Calculated properties

With r2SCAN meta-GGA, we obtain for the V-Mn-Al compound V3Mn4Al [Pmmm] a bulk modulus B of 99 GPa. With r2SCAN meta-GGA, we obtain for MnRh3 [Pmmn] a net magnetic moment μ of 0.00 μB per atom.